First-principles data

- LiSrP (space group P6₃/mmc), on the lattice of LiSrAs: PBEsol E_onset (α = 10 μm⁻¹) 2.153 eV, R(589 nm) 36.71 %, optical constant n at 589 nm 4.038, optical extinction coefficient at a wavelength of 589 nm 0.374, optical constant n at 193 nm 1.073, optical extinction coefficient at a wavelength of 193 nm 1.830
- MgPb₂S₂Se (space group I4/mmm): MGGAC E_onset (α = 10 μm⁻¹) 2.568 eV, R(589 nm) 30.69 %, optical constant n at 589 nm 3.465, optical extinction coefficient at a wavelength of 589 nm 0.243, optical constant n at 193 nm 1.705, optical extinction coefficient at a wavelength of 193 nm 1.793
- double perovskite strontium aluminum niobate: PBEsol E_onset (α = 10 μm⁻¹) 3.805 eV, R(589 nm) 16.47 %, optical constant n at 589 nm 2.366, optical extinction coefficient at a wavelength of 589 nm 0.000, optical constant n at 193 nm 1.950, optical extinction coefficient at a wavelength of 193 nm 0.275
- Rb2NaScCl6 (space group Fm-3m), on the lattice of Rb2NaAlCl6: r2SCAN E_onset (α = 10 μm⁻¹) 4.808 eV, R(589 nm) 8.173 %, optical constant n at 589 nm 1.801, optical extinction coefficient at a wavelength of 589 nm 0.000, optical constant n at 193 nm 2.125, optical extinction coefficient at a wavelength of 193 nm 0.256
- 2H-YCuO₂ (space group P6₃/mmc): PBEsol E_onset (α = 10 μm⁻¹) 2.854 eV, R(589 nm) 18.82 %, optical constant n at 589 nm 2.532, optical extinction coefficient at a wavelength of 589 nm 0.000, optical constant n at 193 nm 1.822
- CaMg₂NP (space group P4/mmm): r2SCAN E_onset (α = 10 μm⁻¹) 1.944 eV, R(589 nm) 28.61 %, optical constant n at 589 nm 3.197, optical extinction coefficient at a wavelength of 589 nm 0.545, optical constant n at 193 nm 1.367, optical extinction coefficient at a wavelength of 193 nm 2.065
- Mg₅ZnO₆ (space group P6̄m2): PBEsol E_onset (α = 10 μm⁻¹) 4.234 eV, R(589 nm) 9.370 %, optical constant n at 589 nm 1.882, optical extinction coefficient at a wavelength of 589 nm 0.000, optical constant n at 193 nm 1.973, optical extinction coefficient at a wavelength of 193 nm 0.428
- LuAgF₄ (space group P4/mmm): PBE0-1/3 E_onset (α = 10 μm⁻¹) 9.255 eV, R(589 nm) 4.098 %, optical constant n at 589 nm 1.508, optical extinction coefficient at a wavelength of 589 nm 0.000, optical constant n at 193 nm 1.601, optical extinction coefficient at a wavelength of 193 nm 0.001
- potassium bismuth sulfide (space group P3̄m1): AM05 E_onset (α = 10 μm⁻¹) 2.239 eV, R(589 nm) 34.37 %, optical constant n at 589 nm 3.818, optical extinction coefficient at a wavelength of 589 nm 0.236, optical constant n at 193 nm 0.926, optical extinction coefficient at a wavelength of 193 nm 1.058
- LiRbHgTe (space group F-43m): HSE06 E_onset (α = 10 μm⁻¹) 2.534 eV, R(589 nm) 27.63 %, optical constant n at 589 nm 3.215, optical extinction coefficient at a wavelength of 589 nm 0.069, optical constant n at 193 nm 1.785, optical extinction coefficient at a wavelength of 193 nm 1.553
- cesium iodate (space group Pmn2₁): r2SCAN E_onset (α = 10 μm⁻¹) 4.053 eV, R(589 nm) 10.65 %, optical constant n at 589 nm 1.969, optical extinction coefficient at a wavelength of 589 nm 0.000, optical constant n at 193 nm 1.802, optical extinction coefficient at a wavelength of 193 nm 0.673
- YBiCu2O4 (space group P-6m2), 2 + 2 superlattice: HSE06 E_onset (α = 10 μm⁻¹) 3.535 eV, R(589 nm) 13.99 %, optical constant n at 589 nm 2.195, optical extinction coefficient at a wavelength of 589 nm 0.000, optical constant n at 193 nm 2.018, optical extinction coefficient at a wavelength of 193 nm 1.092
- SnCdSe₂ (space group Pmmn): r2SCAN+rVV10 E_onset (α = 10 μm⁻¹) 1.448 eV, R(589 nm) 44.99 %, optical constant n at 589 nm 3.954, optical constant n at 193 nm 1.622, optical extinction coefficient at a wavelength of 193 nm 2.002
- sodium iodate (space group Pmn2₁): HSE06 E_onset (α = 10 μm⁻¹) 3.678 eV, R(589 nm) 11.79 %, optical constant n at 589 nm 2.046, optical extinction coefficient at a wavelength of 589 nm 0.000, optical constant n at 193 nm 2.046, optical extinction coefficient at a wavelength of 193 nm 0.917 [experiment: NaIO3 (orthorhombic, Pnma): refractive index 1.74 (at 589 nm, greatest principal value)]
- bismuth vanadate (space group C2): vdW-DF2 E_onset (α = 10 μm⁻¹) 3.433 eV, R(589 nm) 17.09 %, optical constant n at 589 nm 2.410, optical extinction coefficient at a wavelength of 589 nm 0.000, optical constant n at 193 nm 2.214, optical extinction coefficient at a wavelength of 193 nm 1.656 [experiment: BiVO4 (phase not stated): refractive index 2.45 (at 670 nm, mean index)]
- Mg₂AlNbO₆ (space group Fm3̄m): evGW0@r2SCAN E_onset (α = 10 μm⁻¹) 4.891 eV, R(589 nm) 12.22 %, optical constant n at 589 nm 2.075, optical extinction coefficient at a wavelength of 589 nm 0.000, optical constant n at 193 nm 1.722, optical extinction coefficient at a wavelength of 193 nm 1.677
- CsRbMgSe₂ (space group I4̄m2): AM05 E_onset (α = 10 μm⁻¹) 2.404 eV, R(589 nm) 20.80 %, optical constant n at 589 nm 2.652, optical extinction coefficient at a wavelength of 589 nm 0.241, optical constant n at 193 nm 1.258, optical extinction coefficient at a wavelength of 193 nm 1.238
- LiSr₂NS (space group P4/mmm): rMGGAC E_onset (α = 10 μm⁻¹) 2.777 eV, R(589 nm) 17.73 %, optical constant n at 589 nm 2.450, optical extinction coefficient at a wavelength of 589 nm 0.093, optical constant n at 193 nm 1.957, optical extinction coefficient at a wavelength of 193 nm 0.955
- Ca₂MgSe₃ (space group Immm): LAK E_onset (α = 10 μm⁻¹) 4.154 eV, R(589 nm) 16.92 %, optical constant n at 589 nm 2.397, optical extinction coefficient at a wavelength of 589 nm 0.000, optical constant n at 193 nm 2.612, optical extinction coefficient at a wavelength of 193 nm 1.800
- Rb₂LiIrO₆ (space group Fm3̄m): evGW0@PBEsol E_onset (α = 10 μm⁻¹) 2.330 eV, R(589 nm) 33.41 %, optical constant n at 589 nm 3.715, optical extinction coefficient at a wavelength of 589 nm 0.288, optical constant n at 193 nm 1.689, optical extinction coefficient at a wavelength of 193 nm 0.003
- rubidium iodate (space group Pmn2₁): HLE17 E_onset (α = 10 μm⁻¹) 3.493 eV, R(589 nm) 12.23 %, optical constant n at 589 nm 2.076, optical extinction coefficient at a wavelength of 589 nm 0.000, optical constant n at 193 nm 1.614, optical extinction coefficient at a wavelength of 193 nm 0.650
- YSeCl (space group F4̄3m), on the lattice of LaSeCl: DD-r2SCANH E_onset (α = 10 μm⁻¹) 4.459 eV, R(589 nm) 15.02 %, optical constant n at 589 nm 2.265, optical extinction coefficient at a wavelength of 589 nm 0.000, optical constant n at 193 nm 2.028, optical extinction coefficient at a wavelength of 193 nm 2.018
- YAgF₄ (space group P4/mmm), on the lattice of LaAgF4: HSE06 E_onset (α = 10 μm⁻¹) 7.310 eV, R(589 nm) 3.777 %, optical constant n at 589 nm 1.482, optical extinction coefficient at a wavelength of 589 nm 0.000, optical constant n at 193 nm 1.648, optical extinction coefficient at a wavelength of 193 nm 0.024
- Na2PbOTe (space group P4/mmm): evGW0@r2SCAN E_onset (α = 10 μm⁻¹) 0.997 eV, R(589 nm) 38.03 %, optical constant n at 589 nm 3.850, optical extinction coefficient at a wavelength of 589 nm 1.153, optical constant n at 193 nm 1.625, optical extinction coefficient at a wavelength of 193 nm 1.360